Calculated properties

[PBEsol+SOC] BaMnPtO₆ (P312), Va_O⁰, 27-atom cell (remark: doubtful: the moment doesn't fit the electron count, so bands are partly filled on this k-mesh): total spin magnetic moment of the cell = 5.153 Bohr magnetons, maximum site-projected spin moment = 2.211 Bohr magnetons, maximum on-site orbital magnetic moment (absolute value) = 0.084 Bohr magnetons
[DD-RSH-CAM] MgZnS2 (Pmn21), Al substituting for Zn, 1 in 16 (remark: doubtful): total spin magnetic moment of the cell = 1 Bohr magnetons
[LDA] palmierite-type Ba3Nb2O8 (R-3m), Au substituting for Nb, 1 in 4 (remark: doubtful: the moment doesn't fit the electron count, so bands are partly filled on this k-mesh): total spin magnetic moment of the cell = 1.521 Bohr magnetons, maximum site-projected spin moment = 0.443 Bohr magnetons
[GGA-PBEsol] Cs₂FeNiC₆N₆ (Fm-3m), Va_N⁰, 32-atom cell: total spin magnetic moment of the cell = 3 Bohr magnetons, maximum site-projected spin moment = 1.509 Bohr magnetons
[GGA-PBEsol] Hf3Cr2C2N3 (R3m), S substituting for N (site 1 of 3), 1 in 12 (remark: doubtful): total spin magnetic moment of the cell = 14.33 Bohr magnetons
[LDA] hexagonal germanium dioxide, Na_Ge, 1 in 9: total spin magnetic moment of the cell = 1 Bohr magnetons, maximum site-projected spin moment = 0.715 Bohr magnetons
[r²SCAN] Cs₂Pd₂CoS₄ (Fmmm), Va_Cs⁰, 36-atom cell: total spin magnetic moment of the cell = 5 Bohr magnetons, maximum site-projected spin moment = 1.435 Bohr magnetons
[MGGAC] tetragonal perovskite lead titanate, Si_O (1-fold site), 1 in 18: total spin magnetic moment of the cell = 2.002 Bohr magnetons, maximum site-projected spin moment = 0.400 Bohr magnetons
[r2SCAN+D3(BJ)] ScGaAlN₃ (P6₃mc), Va_Al⁰, 36-atom cell: total spin magnetic moment of the cell = 2.999 Bohr magnetons, maximum site-projected spin moment = 0.668 Bohr magnetons
[GGA-PBEsol] Ga₃N₂As (P6₃mc), Va_Ga⁰ (next to 3 N), 48-atom cell: total spin magnetic moment of the cell = 0.997 Bohr magnetons, maximum site-projected spin moment = 0.081 Bohr magnetons
[SCAN+rVV10] Zn3SSe2 (P31m), Fe substituting for Zn (next to 4 Se), 1 in 18: total spin magnetic moment of the cell = 4.001 Bohr magnetons, maximum site-projected spin moment = 3.419 Bohr magnetons
[MS0] antiferrodistortive strontium titanate, Br_O (6-fold site), 1 in 24 (remark: doubtful): total spin magnetic moment of the cell = 0.261 Bohr magnetons, maximum site-projected spin moment = 0.043 Bohr magnetons
[r²SCAN] Hf₃TiO₈ (P-43m), F_O (3-fold site), 1 in 16: total spin magnetic moment of the cell = 1 Bohr magnetons, maximum site-projected spin moment = 0.478 Bohr magnetons
[r2SCAN+rVV10] NaLiS (P4/nmm), Pb_Na, 12.5% Pb: total spin magnetic moment of the cell = 1 Bohr magnetons, maximum site-projected spin moment = 0.308 Bohr magnetons
[r2SCAN+rVV10] PbN₃Cl (P2₁/m), S_Cl, 1 in 6 (remark: doubtful: the moment doesn't fit the electron count, so bands are partly filled on this k-mesh): total spin magnetic moment of the cell = 0.750 Bohr magnetons, maximum site-projected spin moment = 0.285 Bohr magnetons
[optB86b-vdW+U+SOC] orthorhombic zinc germanium nitride, vanadium atom occupying a Ge lattice site, 1 in 8: total spin magnetic moment of the cell = 1 Bohr magnetons, maximum site-projected spin moment = 0.993 Bohr magnetons, maximum on-site orbital magnetic moment (absolute value) = 0.018 Bohr magnetons